Computed values

ordered TaW$_{0.5}$Mo$_{1.5}$ (P4/mmm, no. 123) by r²SCAN -> density of electronic states g(E) within roughly 0.2 eV on either side of the Fermi level 0.445 states/eV per atom, direction-averaged Drude plasma frequency 7.043 eV, basal-plane Drude plasma energy ħω_p 7.170 eV, c-axis unscreened plasma energy 6.781 eV, direction-averaged resistivity scaling figure of merit (ρ$_{0λ}$) 8.628 10⁻¹⁶ Ω m², basal-plane ρλ 8.452 10⁻¹⁶ Ω m²
Mg$_6$PbO$_8$ (Fm$\bar{3}$m, no. 225) by DD-RSH-CAM -> calculated E$_{gap}$ 5.52 eV
InBiO2 (C2/m) by GGA-PBEsol -> average distance from the O site to its 4 nearest neighbors 2.251 Å
Al3B2As5 (R3m), +2.4% biaxial strain in the (10-10) plane, other dimensions held by GGA-PBEsol -> frequency of the lowest Γ-point optical mode (negative values denote imaginary frequencies) 53.19 1/cm
Na$_3$Ag$_3$Sb$_2$ (R$\bar{3}$m, no. 166), uniaxial strain ε = -1% along [0001] by r²SCAN -> average volume per atom 25.7 Å3/atom
2H-WSe2 (P63/mmc), +4.5% shear strain between [1-100] and [11-20] by rev-vdW-DF2 -> frequency of the lowest Γ-point optical mode (negative values denote imaginary frequencies) 15.48 1/cm
Hf$_2$TiS$_6$ (P$\bar{3}$m1, no. 164), biaxially strained by -2% in the (0001) plane by r2SCAN+D3(BJ) (remark: without LO-TO splitting) -> highest optical phonon frequency at Γ 376 1/cm
LaTaN2S (P4mm) by GGA-PBEsol -> G$_H$ 49.14 GPa, E$_{Hill}$ 128.8 GPa, elastic stiffness constant C$_{11}$ 222.9 GPa, elastic stiffness constant C$_{12}$ 109.6 GPa, elastic stiffness constant C$_{13}$ 77.10 GPa